First-principles data

Within ωB97X-D3(BJ), the gas-phase protolysis TaI5 + CH3CH(CH3)OH → Ta(CH3CH(CH3)O)I4 + HI is found to have an activation entropy at 298 K and 1 bar (from separated reactants, singlet path) of -180.0 J/(mol K) and a zero-point contribution to the activation enthalpy (from separated reactants, singlet path) of -13.2 kJ/mol.
the gas-phase protolysis TaH3Cp2 + CH3CH2OH → TaH3(CH3CH2O)Cp + CpH was studied in ωB97X-D3(BJ), where its activation entropy at 298 K and 1 bar (from separated reactants, singlet path) equals -157.2 J/(mol K) and its zero-point contribution to the activation enthalpy (from separated reactants, singlet path) equals -10.5 kJ/mol.
Within ωB97X-D3(BJ), the metathesis reaction Mo(CH3)3Cl2 + Al(CH3)3 → Mo(CH3)4Cl + Al(CH3)2Cl in the gas phase is found to have an activation entropy at 298 K and 1 bar (from separated reactants, doublet path) of -191.4 J/(mol K) and a zero-point contribution to the activation enthalpy (from separated reactants, doublet path) of 8.6 kJ/mol.
Within ωB97X-D3(BJ), the protolytic elimination of HCl from WH(O)2Cl + H2 to form WH2(O)2 in the gas phase is found to have an activation entropy at 298 K and 1 bar (from separated reactants, singlet path) of -118.3 J/(mol K) and a zero-point contribution to the activation enthalpy (from separated reactants, singlet path) of 8.7 kJ/mol.
Within ωB97X-D3(BJ), the gas-phase abstraction Ru(Me-amd)2(CO)2 + CH3 → Ru(CH3NC(CH2)NCH3)(Me-amd)(CO)2 + CH4 (Me-amd: N,N'-dimethylacetamidinate) is found to have an activation entropy at 298 K and 1 bar (from separated reactants, doublet path) of -134.1 J/(mol K) and a zero-point contribution to the activation enthalpy (from separated reactants, doublet path) of -2.5 kJ/mol.
SiF4 + SiF2 → SiF3SiF3 (insertion, gas phase) was studied in ωB97X-D3(BJ), where its activation entropy at 298 K and 1 bar (from separated reactants, singlet path) equals -150.2 J/(mol K) and its zero-point contribution to the activation enthalpy (from separated reactants, singlet path) equals 2.5 kJ/mol.
Within ωB97X-D3(BJ), the gas-phase protolysis Ti(N(CH3)2)4 + CH3CH(CH3)OH → Ti(CH3CH(CH3)O)(N(CH3)2)3 + HN(CH3)2 is found to have an activation entropy at 298 K and 1 bar (from separated reactants, singlet path) of -210.2 J/(mol K) and a zero-point contribution to the activation enthalpy (from separated reactants, singlet path) of -0.5 kJ/mol.
the protolytic elimination of HCl from ZrCl3F + HF to form ZrCl2F2 in the gas phase was studied in ωB97X-D3(BJ), where its activation entropy at 298 K and 1 bar (from separated reactants, singlet path) equals -138.4 J/(mol K) and its zero-point contribution to the activation enthalpy (from separated reactants, singlet path) equals -3.7 kJ/mol.